DFT results

D022 tantalum trialuminide (101) (Al termination above Ta) was studied in r²SCAN, where its work function Φ equals 4.53 eV. When TaAl3 (phase not stated) is measured, the work function is 3 eV (1500 K, approximate).
Within r²SCAN, the (111) surface plane of GdB6 (gadolinium hexaboride) (Pm-3m) (3 B termination above Gd) is found to have a work function Φ of 4.15 eV. When GdB6 (Pm-3m) is measured, the work function is 2.9 eV.
The (010) surface of SrPt2S4 (P21/m) (ending in half a plane of PtS2 over SrPtS2) was studied in r²SCAN, where its work function Φ equals 5.27 eV.
The (100) surface plane of Cu2O (copper(I) oxide) (P21/m) (half a layer of Cu termination above O) was studied in r²SCAN, where its work function Φ equals 5.30 eV. When Cu2O (Pn-3m) is measured, the work function is 5.15 eV (photoemission).